DFT results

With r2SCAN meta-GGA, we obtain for KZr10O2N9 (space group P-3m1) an elongation of the Wulff shape of 1.
Calculations on WCo7 (space group P-6m2) with r2SCAN meta-GGA yield an elongation of the Wulff shape of 1, a flatness of the equilibrium crystal shape of 1.01, a largest {hkl} Wulff area fraction of 36 %, a Wulff-shape surface energy Σγ_hkl A_hkl/ΣA_hkl of 2.55 J m-2, a 5 nm particle formation energy of 0.384 eV per atom and an equilibrium morphology sphericity of 0.95.
With r2SCAN meta-GGA, we obtain for BaCa3La6Sc4Mg6Ge10H6 (space group P4mm) an elongation of the Wulff shape of 1, a flatness of the equilibrium crystal shape of 1.82, a largest {hkl} Wulff area fraction of 47 %, a Wulff-shape surface energy Σγ_hkl A_hkl/ΣA_hkl of 0.89 J m-2, a 5 nm particle formation energy of -0.575 eV per atom and an equilibrium morphology sphericity of 0.85.
Calculations on VS (space group P6_3/mmc, #194) with r2SCAN+rVV10 yield an elongation of the Wulff shape of 1, a flatness of the equilibrium crystal shape of 1.03, a largest {hkl} Wulff area fraction of 62 %, a Wulff-shape surface energy Σγ_hkl A_hkl/ΣA_hkl of 1.49 J m-2, a 5 nm particle formation energy of -1.155 eV per atom and an equilibrium morphology sphericity of 0.94.
Calculations on M-YTaO4 with r2SCAN meta-GGA yield an elongation of the Wulff shape of 1.17, a flatness of the equilibrium crystal shape of 1.39, a largest {hkl} Wulff area fraction of 32 %, a Wulff-shape surface energy Σγ_hkl A_hkl/ΣA_hkl of 1.10 J m-2, a 5 nm particle formation energy of -3.449 eV per atom and an equilibrium morphology sphericity of 0.90.
Calculations on In4As3Se (space group I-42m, #121) with r2SCAN+rVV10 yield an elongation of the Wulff shape of 1.08, a flatness of the equilibrium crystal shape of 1, a largest {hkl} Wulff area fraction of 33 %, a Wulff-shape surface energy Σγ_hkl A_hkl/ΣA_hkl of 0.46 J m-2, a 5 nm particle formation energy of -0.222 eV per atom and an equilibrium morphology sphericity of 0.95.
Calculations on ordered Cs0.5Rb0.5BaHfTaO6 (space group P-4m2, #115) with r2SCAN meta-GGA yield an elongation of the Wulff shape of 1, a flatness of the equilibrium crystal shape of 1.16, a largest {hkl} Wulff area fraction of 40 %, a Wulff-shape surface energy Σγ_hkl A_hkl/ΣA_hkl of 1.05 J m-2, a 5 nm particle formation energy of -3.115 eV per atom and an equilibrium morphology sphericity of 0.89.
Calculations on BaSrPd3P3 (space group Immm, #71) with r2SCAN meta-GGA yield an elongation of the Wulff shape of 1.05, a flatness of the equilibrium crystal shape of 1.01, a Wulff-shape surface energy Σγ_hkl A_hkl/ΣA_hkl of 0.73 J m-2, a 5 nm particle formation energy of -0.857 eV per atom and an equilibrium morphology sphericity of 0.90.
Calculations on tsumoite (BiTe) with r2SCAN+rVV10 yield an elongation of the Wulff shape of 1, a flatness of the equilibrium crystal shape of 2.88, a largest {hkl} Wulff area fraction of 57 %, a Wulff-shape surface energy Σγ_hkl A_hkl/ΣA_hkl of 0.30 J m-2, a 5 nm particle formation energy of -0.123 eV per atom and an equilibrium morphology sphericity of 0.76.
With r2SCAN meta-GGA, we obtain for Ti10Cd2PbB16 (space group P3m1, #156) an elongation of the Wulff shape of 1, a flatness of the equilibrium crystal shape of 3.04, a largest {hkl} Wulff area fraction of 55 %, a Wulff-shape surface energy Σγ_hkl A_hkl/ΣA_hkl of 1.78 J m-2, a 5 nm particle formation energy of -0.739 eV per atom and an equilibrium morphology sphericity of 0.76.
Calculations on Ca2Ni2O5 (space group Pbam, #55) with r2SCAN meta-GGA yield an elongation of the Wulff shape of 1.04, a flatness of the equilibrium crystal shape of 1.2, a Wulff-shape surface energy Σγ_hkl A_hkl/ΣA_hkl of 1.09 J m-2 and a 5 nm particle formation energy of -1.893 eV per atom.
Calculations on Y3C4 (space group P4/mnc, #128) with r2SCAN meta-GGA yield an elongation of the Wulff shape of 1.25, a flatness of the equilibrium crystal shape of 1, a largest {hkl} Wulff area fraction of 42 %, a Wulff-shape surface energy Σγ_hkl A_hkl/ΣA_hkl of 1.35 J m-2, a 5 nm particle formation energy of -0.308 eV per atom and an equilibrium morphology sphericity of 0.91.